Task: estimate the r2SCAN-D4//ωB97X-D3(BJ) result for the gas-phase dissociative ionization e⁻ + Sn(vinyl) → Sn + C2H3⁺ + 2 e⁻ (remark: not checked against measurements; an atom's spin-orbit lowering may be too small).
Answer: thermochemical reaction threshold ΔE(0 K) 11.26 eV

Q: What does r2SCAN-D4//ωB97X-D3(BJ) give for the gas-phase ion-pair formation e⁻ + N(OH) → N⁺ + OH⁻ + e⁻ (remark: not checked against measurements)?
A: The thermochemical reaction threshold ΔE(0 K) is 16.38 eV.

Q: What does PBE0-D3(BJ)//ωB97X-D3(BJ) give for the gas-phase dissociative ionization e⁻ + GaMe(OH2) → GaMe + H2O⁺ + 2 e⁻ (remark: not checked against measurements)?
A: The thermochemical reaction threshold ΔE(0 K) is 12.61 eV.

Q: What does PBE0-D3(BJ)//ωB97X-D3(BJ) give for the gas-phase dissociative ionization e⁻ + MoO2(OiPr) → MoO(OiPr)⁺ + O + 2 e⁻ (remark: not checked against measurements)?
A: The thermochemical reaction threshold ΔE(0 K) is 13.68 eV.

Task: estimate the CCSD(T)//ωB97X-D3(BJ) result for the gas-phase dissociative ionization e⁻ + PH2 → PH + H⁺ + 2 e⁻ (remark: not checked against measurements).
Answer: thermochemical reaction threshold ΔE(0 K) 16.84 eV

Q: What does CCSD(T)//ωB97X-D3(BJ) give for the polar dissociation of an isolated BFI molecule to BI⁺ and F⁻ by electron impact (remark: not checked against measurements)?
A: The thermochemical reaction threshold ΔE(0 K) is 11.42 eV.

Q: What does r2SCAN-D4//ωB97X-D3(BJ) give for the polar dissociation of an isolated CHBr3 molecule to CHBr2⁺ and Br⁻ by electron impact (remark: not checked against measurements)?
A: The thermochemical reaction threshold ΔE(0 K) is 7.19 eV.

Task: estimate the r2SCAN-D4//ωB97X-D3(BJ) result for the gas-phase dissociative electron attachment e⁻ + TeHI → TeH + I⁻ (remark: not checked against measurements).
Answer: thermochemical reaction threshold ΔE(0 K) -1.42 eV